DFT results

Nb2RhS6, neutral vacancy on the sulfur sublattice (V_S) (site 1 of 3) in a sheet, 45-atom cell by r2SCAN meta-GGA => density of states within about 0.4 eV of the Fermi energy 0.251 states/eV per atom
Hf2Mo3Ge4 [P21/c], As substituting for Ge (next to 1 Ge, 3 Hf and 5 Mo), 1 in 16 by HSE06 hybrid DFT => density of states within about 0.4 eV of the Fermi energy 0.492 states/eV per atom
YNi2Ga [P63/mmc] by HSE06 hybrid DFT => density of states within about 0.4 eV of the Fermi energy 0.444 states/eV per atom
Ca3Cu2Ni2As4 [P-3m1, no. 164], neutral vacancy on the nickel sublattice (V_Ni), 33-atom cell by OFR2 => density of states within about 0.4 eV of the Fermi energy 0.407 states/eV per atom
La3Pd4Zn4 [C2/m, no. 12], lithium dopant on a palladium site (Li_Pd) (next to 3 La and 6 Zn), 1 in 12 by r2SCAN+SOC => density of states within about 0.4 eV of the Fermi energy 0.541 states/eV per atom
BaAuAl6 [P4/mmm], neutral Al vacancy (5-fold site), 32-atom cell by r2SCAN meta-GGA => density of states within about 0.4 eV of the Fermi energy 0.267 states/eV per atom
LaYRh2Ge4 [C2/m, no. 12], lead dopant on a germanium site (Pb_Ge) (site 2 of 3), 1 in 16 by HISS => density of states within about 0.4 eV of the Fermi energy 0.270 states/eV per atom
NiGe2 [Fm-3m], neutral C interstitial, 24-atom cell by DFT-LDA => density of states within about 0.4 eV of the Fermi energy 0.410 states/eV per atom